RaCd2I4F2 (R-3m, rhombohedral) / r²SCAN+rVV10 / volume: 32 Å3/atom
half-Heusler LaPtBi (F-43m) / r2SCAN / volume: 28 Å3/atom